Computed values

r2SCAN meta-GGA run on IrZnSbO6 (P4_2nm, #102), at a temperature of 600 K finished: phonon frequency at which cumulative κ_lat reaches 50% of the total = 77 cm^-1, phonon frequency at which cumulative κ_lat reaches 90% of the total = 180 cm^-1
r2SCAN meta-GGA run on Nb2MoO8 (P1) (remark: signs depend on the cell's orientation) finished: electro-optical coefficient r11 = 6.24 pm/V, electro-optical coefficient r53 = 5.45 pm/V, electro-optical coefficient r43 = 4.12 pm/V, electro-optical coefficient r22 = 3.84 pm/V, electro-optical coefficient r32 = 1.25 pm/V, electro-optical coefficient r31 = 1.13 pm/V
r2SCAN meta-GGA run on Ca2Mg2GeSi (P4mm) (remark: may be too low, without LO-TO splitting) finished: highest phonon frequency ω_max = 330 cm^-1
r2SCAN meta-GGA run on CdPdPr (P-62m, #189) finished: resistivity at 300 K with current parallel to a = 66 μΩ cm, c-axis resistivity at 300 K = 35 μΩ cm